Computed values

1. BiTaS2 in P63/mmc: DFT-r2SCAN charge-current spin polarization P_j (majority spin positive) 0.0 %, smallest unscreened plasma frequency for any polarisation direction 1.92 eV, highest Drude plasma frequency along any direction 6.20 eV, ρλ product 22.1 10⁻¹⁶ Ω m², resistivity × electron MFP, best axis 15.9 10⁻¹⁶ Ω m², ρ × λ (worst-case axis) 98.4 10⁻¹⁶ Ω m²
2. Ca2La3Ge3 in P6_3/mcm: DFT-r2SCAN charge-current spin polarization P_j (majority spin positive) 36 %, smallest unscreened plasma frequency for any polarisation direction 1.16 eV, highest Drude plasma frequency along any direction 1.35 eV, ρλ product 120.8 10⁻¹⁶ Ω m², resistivity × electron MFP, best axis 118.2 10⁻¹⁶ Ω m², ρ × λ (worst-case axis) 122.1 10⁻¹⁶ Ω m²
3. SrCu2Ga in R-3m: r²SCAN+rVV10 charge-current spin polarization P_j (majority spin positive) 0.0 %, square root of the Fermi-surface average of v_F² 7.49 10⁵ m/s, smallest unscreened plasma frequency for any polarisation direction 2.43 eV, ρλ product 12.4 10⁻¹⁶ Ω m², resistivity × electron MFP, best axis 9.1 10⁻¹⁶ Ω m², ρ × λ (worst-case axis) 46.0 10⁻¹⁶ Ω m²
4. TaNi3 in Pmmn: DFT-r2SCAN charge-current spin polarization P_j (majority spin positive) 0.0 %, smallest unscreened plasma frequency for any polarisation direction 2.74 eV, highest Drude plasma frequency along any direction 4.00 eV, ρλ product 13.8 10⁻¹⁶ Ω m², resistivity × electron MFP, best axis 10.3 10⁻¹⁶ Ω m², ρ × λ (worst-case axis) 24.8 10⁻¹⁶ Ω m²
5. Rh3In2S2 in R-3m: DFT-r2SCAN charge-current spin polarization P_j (majority spin positive) 0.0 %
6. NiTaTe5 in Cmcm: r²SCAN+rVV10 charge-current spin polarization P_j (majority spin positive) 0.0 %, square root of the Fermi-surface average of v_F² 6.13 10⁵ m/s, smallest unscreened plasma frequency for any polarisation direction 1.36 eV, ρλ product 36.5 10⁻¹⁶ Ω m², resistivity × electron MFP, best axis 20.9 10⁻¹⁶ Ω m², ρ × λ (worst-case axis) 119.1 10⁻¹⁶ Ω m²
7. Y5Ir3 in P6_3/mcm: DFT-r2SCAN charge-current spin polarization P_j (majority spin positive) 0.0 %, smallest unscreened plasma frequency for any polarisation direction 1.98 eV, highest Drude plasma frequency along any direction 2.23 eV, ρλ product 32.7 10⁻¹⁶ Ω m², resistivity × electron MFP, best axis 27.0 10⁻¹⁶ Ω m², ρ × λ (worst-case axis) 36.6 10⁻¹⁶ Ω m²
8. TiMoBC in Cmcm: r²SCAN+rVV10 charge-current spin polarization P_j (majority spin positive) 0.0 %, square root of the Fermi-surface average of v_F² 5.38 10⁵ m/s, smallest unscreened plasma frequency for any polarisation direction 4.04 eV, ρλ product 13.1 10⁻¹⁶ Ω m², resistivity × electron MFP, best axis 11.8 10⁻¹⁶ Ω m², ρ × λ (worst-case axis) 15.2 10⁻¹⁶ Ω m²